Simulation summary

At the DFT-r2SCAN level, Ca4Au3Ga (Pmm2) shows an average Bader volume of Ca of 15.1 Å³, an average Bader volume of Au of 36.5 Å³ and an average Bader volume of Ga of 33.0 Å³. According to r2SCAN+rVV10, BrCl₃I₄K₈ (R3̄m) has an average Bader volume of K of 22.3 Å³, an average Bader volume of I of 59.1 Å³, an average Bader volume of Br of 47.6 Å³ and an average Bader volume of Cl of 42.0 Å³.